Simulation summary

monoclinic hafnium(IV) oxide in P2$_1$/c, $\mathrm{Sr_{Hf}}$–$\mathrm{Ta_{Hf}}$, charge -2, spin 1/2, about C1 symmetry, nucleus: Hf with 7 O at 2.04 to 2.25 Å, 3.54 Å from the atom with the most spin by r2SCAN on HSE06 geometries (remark: hardly checked against measurements for such a metal; the isotropic part lacks core polarization) => A$_{iso}$(¹⁷⁷Hf) 4.97 MHz, ¹⁷⁷Hf anisotropic hyperfine parameter b (A∥ = a + 2b) -0.23 MHz